Simulation summary

a single Cu adatom on Ru(0001) with In in a quarter of its top layer was studied in GGA-PBEsol (remark: the added element's arrangement is assumed), where its nearest-neighbor Ru distance at the saddle point of the minimum-barrier hop equals 2.33 angstrom, its transition-state height above the clean surface's topmost atom, for the lowest-barrier hop equals 1.51 angstrom, its Bader charge at the saddle point for the most favorable hop equals 0.02 e and its unsigned Hirshfeld spin moment of the adatom in the transition state for the easiest hop equals 0.00 Bohr magnetons.